DFT results

When CaPdPb in No. 189 (DFT-r2SCAN optimised crystal structure) is calculated with r2SCAN + Boltzmann transport with a constant mean free path (remark: this method missed its lab check), the nH(295 K) from the magnitude of the mean Hall coefficient is 1.36 ×10²² cm⁻³ and the Hall mobility per nm of mean free path at 295 K is 2.23 cm² V⁻¹ s⁻¹.
When Sr2PbGe2 in No. 65 (r2SCAN-relaxed structure, a < c < b) is calculated with r2SCAN+SOC + Boltzmann transport with a constant mean free path (remark: the same calculation in r2SCAN missed its lab check), the nH(295 K) from the magnitude of the mean Hall coefficient is 2.52 ×10²² cm⁻³ and the Hall mobility per nm of mean free path at 295 K is 0.934 cm² V⁻¹ s⁻¹.
We ran r2SCAN+SOC + Boltzmann transport with a constant mean free path on LuPt2Si in No. 62 (crystal structure from r²SCAN, lattice constants ordered c < b < a) (remark: the same calculation in r2SCAN missed its lab check) and found that its nH(295 K) from the magnitude of the mean Hall coefficient is 1.65 ×10²² cm⁻³ and its Hall mobility per nm of mean free path at 295 K is 1.50 cm² V⁻¹ s⁻¹.
We ran r2SCAN+SOC + Boltzmann transport with a constant mean free path on alpha-Ga (r2SCAN-relaxed structure, a < c < b) (remark: the same calculation in r2SCAN missed its lab check; so anisotropic that a polycrystal's value can lie far from the mean) and found that its nH(295 K) from the magnitude of the mean Hall coefficient is 17.8 ×10²² cm⁻³ and its Hall mobility per nm of mean free path at 295 K is 0.180 cm² V⁻¹ s⁻¹.
We ran r2SCAN+SOC + Boltzmann transport with a constant mean free path on CaAu2Si2 in No. 139 (DFT-r2SCAN optimised crystal structure) (remark: the same calculation in r2SCAN missed its lab check) and found that its nH(295 K) from the magnitude of the mean Hall coefficient is 14.4 ×10²² cm⁻³ and its Hall mobility per nm of mean free path at 295 K is 0.284 cm² V⁻¹ s⁻¹.
We ran PBEsol + Boltzmann transport with a constant mean free path on RhHg2 in No. 123 (DFT-r2SCAN optimised crystal structure) (remark: the same calculation in r2SCAN missed its lab check) and found that its nH(295 K) from the magnitude of the mean Hall coefficient is 4.18 ×10²² cm⁻³ and its Hall mobility per nm of mean free path at 295 K is 0.977 cm² V⁻¹ s⁻¹.
When Zr3Rh5 in No. 63 (structure optimized with r2SCAN, axes chosen so that a > c > b) is calculated with LAK + Boltzmann transport with a constant mean free path (remark: the same calculation in r2SCAN missed its lab check), the nH(295 K) from the magnitude of the mean Hall coefficient is 15.5 ×10²² cm⁻³ and the Hall mobility per nm of mean free path at 295 K is 0.159 cm² V⁻¹ s⁻¹.
We ran HSE06 + Boltzmann transport with a constant mean free path on InNbS2 in No. 187 (DFT-r2SCAN optimised crystal structure) (remark: the same calculation in r2SCAN missed its lab check) and found that its nH(295 K) from the magnitude of the mean Hall coefficient is 1.93 ×10²² cm⁻³ and its Hall mobility per nm of mean free path at 295 K is 1.29 cm² V⁻¹ s⁻¹.
When rock-salt YP in No. 225 (DFT-r2SCAN optimised crystal structure) is calculated with HSE06 + Boltzmann transport with a constant mean free path (remark: the same calculation in r2SCAN missed its lab check; its Fermi surface is small, so slight doping could change this greatly), the nH(295 K) from the magnitude of the mean Hall coefficient is 0.205 ×10²² cm⁻³ and the Hall mobility per nm of mean free path at 295 K is 1.95 cm² V⁻¹ s⁻¹.
We ran LAK + Boltzmann transport with a constant mean free path on Ni2SbTe2 in No. 194 (DFT-r2SCAN optimised crystal structure) (remark: the same calculation in r2SCAN missed its lab check; without dispersion, so weakly bound layers or chains may lie too far apart; so anisotropic that a polycrystal's value can lie far from the mean) and found that its nH(295 K) from the magnitude of the mean Hall coefficient is 1.15 ×10²² cm⁻³ and its Hall mobility per nm of mean free path at 295 K is 2.39 cm² V⁻¹ s⁻¹.
When ordered Mg0.5Cd0.5Ag in No. 225 (DFT-r2SCAN optimised crystal structure) is calculated with r2SCAN+SOC + Boltzmann transport with a constant mean free path (remark: the same calculation in r2SCAN missed its lab check), the nH(295 K) from the magnitude of the mean Hall coefficient is 10.4 ×10²² cm⁻³ and the Hall mobility per nm of mean free path at 295 K is 0.637 cm² V⁻¹ s⁻¹.
We ran PBEsol + Boltzmann transport with a constant mean free path on WC-type NbN in P-6m2 (r2SCAN structure) (remark: the same calculation in r2SCAN missed its lab check) and found that its nH(295 K) from the magnitude of the mean Hall coefficient is 0.232 ×10²² cm⁻³ and its Hall mobility per nm of mean free path at 295 K is 4.46 cm² V⁻¹ s⁻¹.
When LaPd5 in No. 191 (DFT-r2SCAN optimised crystal structure) is calculated with r2SCAN+SOC + Boltzmann transport with a constant mean free path (remark: the same calculation in r2SCAN missed its lab check), the nH(295 K) from the magnitude of the mean Hall coefficient is 2.39 ×10²² cm⁻³ and the Hall mobility per nm of mean free path at 295 K is 2.15 cm² V⁻¹ s⁻¹.
When TiRh3 in Pm-3m (r2SCAN structure) is calculated with LAK + Boltzmann transport with a constant mean free path (remark: the same calculation in r2SCAN missed its lab check), the nH(295 K) from the magnitude of the mean Hall coefficient is 4.55 ×10²² cm⁻³ and the Hall mobility per nm of mean free path at 295 K is 1.89 cm² V⁻¹ s⁻¹.
We ran r2SCAN + Boltzmann transport with a constant mean free path on SrTl2 in No. 194 (DFT-r2SCAN optimised crystal structure) (remark: this method missed its lab check) and found that its nH(295 K) from the magnitude of the mean Hall coefficient is 0.230 ×10²² cm⁻³ and its Hall mobility per nm of mean free path at 295 K is 5.88 cm² V⁻¹ s⁻¹.
When SnP3 in R-3m (r2SCAN structure) is calculated with LAK + Boltzmann transport with a constant mean free path (remark: the same calculation in r2SCAN missed its lab check), the nH(295 K) from the magnitude of the mean Hall coefficient is 2.79 ×10²² cm⁻³ and the Hall mobility per nm of mean free path at 295 K is 0.806 cm² V⁻¹ s⁻¹.
We ran PBEsol + Boltzmann transport with a constant mean free path on RhSe2 in No. 62 (structure optimized with r2SCAN, axes chosen so that a > c > b) (remark: the same calculation in r2SCAN missed its lab check; it has a gap, or nearly one, in some functional, so may be no metal) and found that its nH(295 K) from the magnitude of the mean Hall coefficient is 0.665 ×10²² cm⁻³ and its Hall mobility per nm of mean free path at 295 K is 1.38 cm² V⁻¹ s⁻¹.
When HfCuGa in No. 194 (DFT-r2SCAN optimised crystal structure) is calculated with r2SCAN+SOC + Boltzmann transport with a constant mean free path (remark: the same calculation in r2SCAN missed its lab check; the lattice has imaginary phonons at 295 K in one or more functionals), the nH(295 K) from the magnitude of the mean Hall coefficient is 2.87 ×10²² cm⁻³ and the Hall mobility per nm of mean free path at 295 K is 2.03 cm² V⁻¹ s⁻¹.
When Hf2NiP in No. 11 (relaxed using the r2SCAN functional, b the shortest axis and c the longest) is calculated with HSE06 + Boltzmann transport with a constant mean free path (remark: the same calculation in r2SCAN missed its lab check; so anisotropic that a polycrystal's value can lie far from the mean), the nH(295 K) from the magnitude of the mean Hall coefficient is 1.31 ×10²² cm⁻³ and the Hall mobility per nm of mean free path at 295 K is 2.18 cm² V⁻¹ s⁻¹.
We ran HSE06 + Boltzmann transport with a constant mean free path on LaIrGe3 in No. 107 (DFT-r2SCAN optimised crystal structure) (remark: the same calculation in r2SCAN missed its lab check) and found that its nH(295 K) from the magnitude of the mean Hall coefficient is 3.04 ×10²² cm⁻³ and its Hall mobility per nm of mean free path at 295 K is 0.905 cm² V⁻¹ s⁻¹.
We ran PBEsol + Boltzmann transport with a constant mean free path on CaCu2Sn2 in No. 12 (structure optimized with r2SCAN, axes chosen so that a > c > b) (remark: the same calculation in r2SCAN missed its lab check) and found that its nH(295 K) from the magnitude of the mean Hall coefficient is 2.75 ×10²² cm⁻³ and its Hall mobility per nm of mean free path at 295 K is 1.56 cm² V⁻¹ s⁻¹.
When ScPtSi in Pnma (r2SCAN structure, axes b < a < c) is calculated with r2SCAN + Boltzmann transport with a constant mean free path (remark: this method missed its lab check; so anisotropic that a polycrystal's value can lie far from the mean), the nH(295 K) from the magnitude of the mean Hall coefficient is 2.05 ×10²² cm⁻³ and the Hall mobility per nm of mean free path at 295 K is 1.72 cm² V⁻¹ s⁻¹.
When SrRu2Ge2 in No. 139 (DFT-r2SCAN optimised crystal structure) is calculated with r2SCAN+SOC + Boltzmann transport with a constant mean free path (remark: the same calculation in r2SCAN missed its lab check; the mean Hall coefficient's sign depends on the scattering that is assumed), the nH(295 K) from the magnitude of the mean Hall coefficient is 1.38 ×10²² cm⁻³ and the Hall mobility per nm of mean free path at 295 K is 1.74 cm² V⁻¹ s⁻¹.
When Ca2InN in No. 63 (r2SCAN-relaxed structure, a < c < b) is calculated with PBEsol + Boltzmann transport with a constant mean free path (remark: the same calculation in r2SCAN missed its lab check; so anisotropic that a polycrystal's value can lie far from the mean; numerically unsure, as it hardly conducts in one direction), the nH(295 K) from the magnitude of the mean Hall coefficient is 0.728 ×10²² cm⁻³.